{"formula": "amorphous InGaZnO4 cooled from the melt at 270 K/ps", "case": "O atom (bonded to 2 In and 3 Zn; to 1 In and 3 Zn without the defect; 1.83 Å from the defect) at interstitial H (charge -1; as a hydroxyl; nearest metals Zn at 2.2 Å, Zn at 2.3 Å, In at 2.5 Å, In at 2.6 Å and In at 2.7 Å)", "xc": "DFT-r2SCAN", "remark": "such values missed their lab check; a learned potential made the glass; metals trap two of the electrons, and in HSE06 such forms are almost never as stable as charge +1; includes a lasting rearrangement of the glass", "¹⁷O C_Q [MHz]": -2.54, "EFG asymmetry parameter η": 0.39}
{"formula": "amorphous SiO2 with 4.1 Si-CH3 per nm²", "case": "O atom (in C5H10O2; bonded to H and C) of reacted tBuCOOH (turned into C6H13O2 (with CH3 from the slab, on Si)), coverage 0.69 per nm²", "xc": "r2SCAN+rVV10", "remark": "one small patch, and a learned potential made the glass; other products may be lower", "bond length d(O-H) [Å]": 0.96, "bond length d(O-C) [Å]": 1.41, "vertical distance above the highest heavy atom of the adsorbate-free surface [Å]": -0.7}